In the lab, PtO (P42/mmc) shows a density of 14.1 g/cm³. DFT-r2SCAN predicts that PtS-type PtO has a ρ of 13.61 g/cm³, an E_coh of 4.66 eV per atom and a D(E_F) of 0.123 per eV per atom. r²SCAN+rVV10 predicts that SnMoN (space group #2) has a volume of 19 Å3/atom. r²SCAN+rVV10 gives Sc2Ge2TeF13 (space group P-1) a ρ of 3.70 g/cm³, a decomposition energy ΔE_d (compound minus competing phases) of 68 meV per atom and an E_coh of 4.85 eV per atom. r²SCAN+rVV10 predicts that NiCF6 (space group #4) (non-spin-polarized) has a ρ of 3.60 g/cm³, an E_coh of 3.84 eV per atom and a D(E_F) of 0.452 per eV per atom.